Simulation summary

crystal & space group & system & method & result \\
\hline
orthorhombic YGeBi & Cmcm & neutral bismuth-site vacancy (V$_{Bi}$), 30-atom supercell & DFT-r2SCAN & avg. 1NN radial relaxation around the defect (+ outward, − inward) -0.188 Å; maximum host-atom displacement Δr$_{max}$ 0.489 Å \\
monoclinic Sr$_2$Pd$_2$In$_3$ (001) surface & C2/m & t$_{film}$ = 13.9 Å & DFT-PBEsol & electronic density of states near the Fermi level (within about 0.2 eV) 0.596 states/eV per atom \\